[HSE06 on r²SCAN geometries] amorphous InGaZnO4, Ga atom (bonded to 4 O; 2.26 Å from the defect) at interstitial H (charge -1; as a hydroxyl; nearest metals Ga at 2.3 Å, Ga at 2.4 Å, Zn at 2.4 Å, In at 2.6 Å and Zn at 2.7 Å) (remark: such values missed their lab check; a learned potential made the glass; it may ionize in a larger cell; metals trap two of the electrons, and in HSE06 such forms are almost never as stable as charge +1; includes a lasting rearrangement of the glass): nuclear quadrupole coupling constant C_Q of ⁷¹Ga = -11.0 MHz